First-principles data

With DFT-PBEsol, we obtain for the (101) surface of Ti3Ru2 in P4/mmm (9.0 Å film) a work function of 3.88 eV. With mBEEF, we obtain for Nb2Ta6Ti(11-20) in P-3m1 (slab thickness = 9.2 Å) a work function of 4.71 eV. With DFT-PBEsol, we obtain for Au2Ca2GaMg3(010) in Cm (slab thickness = 10.9 Å) a work function of 3.37 eV. Calculations on the (100) surface of NiAl2 in Immm (7.8 Å film) with TM yield a work function of 4.63 eV. Calculations on AsCuGa2Te2(100) in I-4m2 (slab thickness = 10.4 Å) with DFT-PBEsol yield a work function of 4.11 eV. Calculations on Fe5Si(11-20) in P-3m1 (slab thickness = 5.9 Å) with HSE12s (remark: doubtful) yield a work function of 4.62 eV. With DFT-HSE06, we obtain for Au5HfZn4(110) in P4/mmm (slab thickness = 8.8 Å) a work function of 4.52 eV. With WC, we obtain for the (110) surface of TaNbMoMn in P4mm (13.2 Å film) a work function of 4.57 eV.